Cr₇Ni (Im3̄m, no. 229)
functional: PET-OMat-S (machine-learned potential)
bulk modulus B: 214 GPa

Y2TaNbSi2 (P-4m2)
functional: r2SCAN
bulk modulus B: 110 GPa